We ran HSE06 hybrid DFT on N on O's site with added F near the interface of amorphous SiO2 on amorphous InGaZnO4 (model 2) (1.5 Å into the amorphous InGaZnO4 from interface 1) (remark: one site in one model; an unsure charge correction; includes a wider rearrangement of the stack; not checked against measurements) and found that its binding energy of F relative to a free F atom (positive if bound), charge state +3 before and after binding is 3.66 eV.